Calculated properties

bare anatase TiO2(101), surface Ti atom (bonded to 5 O, and to N of the adsorbate; 0.7 Å below the adsorbate-free surface's top heavy atom) beside intact adsorbed pyridine, coverage 0.86 per nm² by r2SCAN ΔSCF on r2SCAN+rVV10 geometries (remark: its calibration, in a metal, may not carry over; less sure for a transition metal in a compound) => Ti 2p3/2 binding energy (referenced to the vacuum level of the adsorbate-free surface, calibrated to one measured line) 463.39 eV